Computed values

clean (110) surface of AlSb, reaction CCl4(g) → CCl3* + Cl* (dissociative adsorption; CCl3 goes to the Sb atom and Cl to the Al atom) at two bonded surface atoms (bare Al and bare Sb), 1.61 nm² supercell
functional: r²SCAN+rVV10
ZPE correction to the adsorption energy of the unreacted adsorbed state: 0.01 eV
ZPE correction to the reaction energy, separated reactants → product: 0.01 eV

amorphous SiO2 with 4.1×10¹⁴ F atoms/cm², ligand transfer F* + Ga(NMe2)3 → NMe2* + GaF(NMe2)2, which hands NMe2 to a top Si atom (originally bonded to 3 O and 1 F), 1.45 nm² supercell
functional: r²SCAN+rVV10
remark: one patch of a glass that a learned potential made; the surface is metastable, as it has a lower form
ZPE correction to the adsorption energy before reaction: 0.04 eV